First-principles data

LDA predicts that the point defect Te<sub>Cl</sub> in calcium hydride chloride [No. 194] (1 of 8 replaced) has a total magnetization of the cell of 0.918 Bohr magnetons and a largest single-site spin moment (m<sub>max</sub>) of 0.229 Bohr magnetons. PBEsol+U gives the point defect P<sub>S</sub> in Cs<sub>2</sub>MnS<sub>2</sub> [No. 72] (dopant: P, 25%) a total magnetization of the cell of 9 Bohr magnetons and a largest single-site spin moment (m<sub>max</sub>) of 4.029 Bohr magnetons. PBEsol gives the point defect Cu<sub>Co</sub> (next to 8 Co and 4 Ta) in ordered Ta<sub>0.5</sub>Nb<sub>0.5</sub>Co<sub>3</sub> [No. 123] (dopant: Cu, 16.7%) a total magnetization of the cell of 0.787 Bohr magnetons and a largest single-site spin moment (m<sub>max</sub>) of 0.361 Bohr magnetons. rev-vdW-DF2 predicts that Ge substituting for Sb in TlSbO2 [P4mm] (under -2.25% of biaxial strain in the (001) plane (on the ordered crystal's own axes), 1 in 8) (remark: doubtful) has a total magnetization of the cell of 0.199 Bohr magnetons and a largest single-site spin moment (m<sub>max</sub>) of 0.039 Bohr magnetons. AM05 predicts that the neutral point defect V<sub>Al</sub> (site 2 of 4) in CdZnAl<sub>4</sub>O<sub>8</sub> [No. 8] (supercell of 28 atoms) has a total magnetization of the cell of 3 Bohr magnetons and a largest single-site spin moment (m<sub>max</sub>) of 0.342 Bohr magnetons. mBJ gives the point defect Ta<sub>Hf</sub> (site 1 of 2) in ordered Hf<sub>0.75</sub>Zr<sub>0.25</sub>O<sub>2</sub> [No. 38] (1 of 6 replaced) a total magnetization of the cell of 1 Bohr magnetons and a largest single-site spin moment (m<sub>max</sub>) of 0.797 Bohr magnetons. HSE06 predicts that Ge substituting for Ga in Al3GaP4 [P-43m] (1 in 4) (remark: doubtful) has a total magnetization of the cell of 0.250 Bohr magnetons and a largest single-site spin moment (m<sub>max</sub>) of 0.005 Bohr magnetons. LDA predicts that the neutral point defect V<sub>S</sub> in HfSSe [No. 164] (supercell of 24 atoms) (remark: doubtful: the moment doesn't fit the electron count, so bands are partly filled on this k-mesh) has a total magnetization of the cell of 1.488 Bohr magnetons and a largest single-site spin moment (m<sub>max</sub>) of 0.176 Bohr magnetons. PBE+D3(BJ) predicts that Sn substituting for Bi (next to 6 S) in Bi2Sb2S3Te3 [Cm] (1 in 6) (remark: doubtful) has a total magnetization of the cell of 0.328 Bohr magnetons and a largest single-site spin moment (m<sub>max</sub>) of 0.056 Bohr magnetons. PBEsol predicts that the neutral point defect V<sub>Sc</sub> in ScAl<sub>3</sub>O<sub>6</sub> [No. 164] (supercell of 40 atoms) has a total magnetization of the cell of 2.999 Bohr magnetons and a largest single-site spin moment (m<sub>max</sub>) of 0.323 Bohr magnetons. r2SCAN gives the neutral point defect V<sub>Si</sub> in Th<sub>2</sub>SiGeO<sub>8</sub> [No. 119] (supercell of 48 atoms) a total magnetization of the cell of 4 Bohr magnetons and a largest single-site spin moment (m<sub>max</sub>) of 0.889 Bohr magnetons. r2SCAN predicts that the point defect P<sub>S</sub> (site 2 of 2) in Li<sub>2</sub>In<sub>2</sub>SeS<sub>3</sub> [No. 5] (dopant: P, 8.33%) has a total magnetization of the cell of 1 Bohr magnetons and a largest single-site spin moment (m<sub>max</sub>) of 0.444 Bohr magnetons. optB88-vdW predicts that Cd substituting for Ga (site 1 of 2) in ScInGa2O6 [R3] (1 in 8) has a total magnetization of the cell of 1 Bohr magnetons and a largest single-site spin moment (m<sub>max</sub>) of 0.113 Bohr magnetons. rev-vdW-DF2 predicts that the point defect Hg<sub>Al</sub> in aluminum arsenide (1 of 27 replaced) (remark: doubtful) has a total magnetization of the cell of 0.004 Bohr magnetons and a largest single-site spin moment (m<sub>max</sub>) of 0.000 Bohr magnetons. PBEsol predicts that the neutral point defect V<sub>C</sub> (site 4 of 5) in ordered Sn<sub>0.2</sub>Si<sub>0.8</sub>C [No. 160] (supercell of 30 atoms) (remark: doubtful) has a total magnetization of the cell of 0.120 Bohr magnetons and a largest single-site spin moment (m<sub>max</sub>) of 0.013 Bohr magnetons. LAK gives the neutral point defect V<sub>P</sub> (next to 3 Al and 1 In) in InAl<sub>2</sub>P<sub>3</sub> [No. 156] (supercell of 24 atoms) (remark: doubtful) a total magnetization of the cell of 1 Bohr magnetons.